Computed values

formula & space group & system & method & average distance from Gd to its 12 nearest neighbors [Å] \\
\hline
LaGdGe$_{2}$Sn$_{2}$ & Pmm2, No. 25 & (2+2) SL & DFT-PBE & 3.446 \\